When ScLuSb (I4/mmm, no. 139) is calculated with DFT-PBEsol, the lowest optical phonon frequency at Γ (imaginary shown as negative) is 66.67 1/cm.
We ran DFT-PBEsol on GaIn₂P₂As (Immm, no. 71) and found that its lowest optical phonon frequency at Γ (imaginary shown as negative) is 68.45 1/cm, its optical reflectance for 589 nm light is 59.47 %, its real refractive index (589 nm) is 5.004, its imaginary part of the refractive index at 589 nm is 3.653, its real refractive index (193 nm) is 1.132 and its imaginary part of the refractive index at 193 nm is 2.329.